hybrid DFT (HSE06) gives freestanding 2H-MoS$_2$ (monolayer, 2% biaxial tensile strain) with one adsorbed S atom a most stable charge state for E$_F$ at midgap of 0.00 e and an only stable charge state of 0.00 e.

r2SCAN+rVV10 predicts that Cl on Se's site in free-standing monolayer WSe2 (2H) under 4% biaxial tension has a most stable charge state for E$_F$ at midgap of 1 e.